First-principles data

DFT-HSE06 predicts that a silicon dangling bond back-bonded to three oxygen atoms near the interface of SiO₂ with Si₀.₇₅Ge₀.₂₅(001) coherently strained to Si (3.6 Å into the amorphous SiO2 from interface 2, total charge 0, reaction: Si-H + HF → Si-F + H2) (remark: one path at one site in one model; not checked against measurements) has a relative energy of the initial configuration (zero: neutral passivated defect alone + gaseous HF) of -0.32 eV, an energy at the top of the reaction barrier, taking the isolated uncharged passivated site plus HF in vacuum as zero of 1.42 eV and a reaction energy ΔEr with non-interacting reactants and non-interacting products of -1.29 eV.
DFT-r2SCAN predicts that near-interface Si dangling bond (back bonds: 2 N, 1 O) in Si₂N₂O on Si(001) (3.4 Å into the amorphous Si2N2O from interface 2, total charge 0, reaction: Si-H + HF → Si-F + H2) (remark: one path at one site in one model; the reactants have a lower arrangement; not checked against measurements) has a relative energy of the initial configuration (zero: neutral passivated defect alone + gaseous HF) of 0.07 eV.
r2SCAN+rVV10 predicts that a Si dangling bond (backed by three Si, a centre of the Pb family) near the interface of SiO₂ on Si(001), model 2 (1.2 Å into the Si from interface 2, total charge 0, reaction: Si-H + HF → Si-F + H2) (remark: one path at one site in one model; not checked against measurements) has a relative energy of the initial configuration (zero: neutral passivated defect alone + gaseous HF) of -0.25 eV, an energy at the top of the reaction barrier, taking the isolated uncharged passivated site plus HF in vacuum as zero of 1.32 eV and a reaction energy ΔEr with non-interacting reactants and non-interacting products of -0.85 eV.
DFT-r2SCAN predicts that a Si dangling bond backed by two C and one N near the nitrided SiO2/4H-SiC(11-20) interface (0.6 Å into the 4H-SiC from interface 2, total charge 0, reaction: Si-H + HF → Si-F + H2) (remark: one path at one site in one model; not checked against measurements) has a relative energy of the initial configuration (zero: neutral passivated defect alone + gaseous HF) of 0.54 eV, an energy at the top of the reaction barrier, taking the isolated uncharged passivated site plus HF in vacuum as zero of 1.86 eV, an E_final − [E(isolated neutral passivated site) + E(HF, gas)] of -0.16 eV and a reaction energy ΔEr with non-interacting reactants and non-interacting products of -1.38 eV.